Computed values

crystal; system; theory; remark; standard Gibbs free energy change at 25 °C [kJ/mol]
the aqueous conversion of [Mn(C10H12N2O8)(H2O)]²⁻ (pentagonal bipyramidal, sextet, ligand bound by 2 amine N and 4 carboxyl O) to [Mn(C10H12N2O8)(H2O)2]²⁻ (capped octahedral, sextet, ligand bound by 2 amine N and 3 carboxyl O); "balanced by liquid water; ligand, in any protonation state: ethylenediaminetetraacetate"; LC-ωPBE-D3(BJ)/SMD//B3LYP-D4 with no outer waters; not checked against measurements; 29.6
the aqueous conversion of [Fe(C6H9N3O2)(OH)(H2O)3]²⁺ (octahedral, sextet, ligand bound by 1 carboxyl O and 1 ring N, protonated at amine N and ring N) to [Fe(C6H8N3O2)(H2O)3]²⁺ (octahedral, sextet, ligand bound by 1 amine N, 1 carboxyl O and 1 ring N, protonated at ring N); "balanced by liquid water; ligand, in any protonation state: L-histidinate"; r2SCAN-D4/SMD//B3LYP-D4 with no outer waters; not checked against measurements; 9.7
aqueous conversion of [SiO(C7H4O3)(OH)2]²⁻ (tetrahedral, singlet, ligand bound by 1 phenolic O) to [Si(C7H4O3)(OH)4]²⁻ (trigonal bipyramidal, singlet, ligand bound by 1 phenolic O); "balanced by liquid water; ligand, in any protonation state: salicylate"; ωB97M-V/SMD//B3LYP-D4 with 12 explicit outer waters and a learned potential's vibrations; "not checked against measurements; unsure by about 10 kJ/mol"; 7.0
aqueous conversion of [Sc(NH2O)(H2O)5]²⁺ (distorted pentagonal bipyramidal, singlet, ligand bound by 1 O on N and 1 amine N) to [Sc(NH2OH)(OH)(H2O)4]²⁺ (octahedral, singlet, ligand bound by 1 O on N, protonated at amine N); "balanced by liquid water; ligand, in any protonation state: hydroxylamine"; LC-ωPBE-D3(BJ)/SMD//B3LYP-D4 with no outer waters; not checked against measurements; 13.4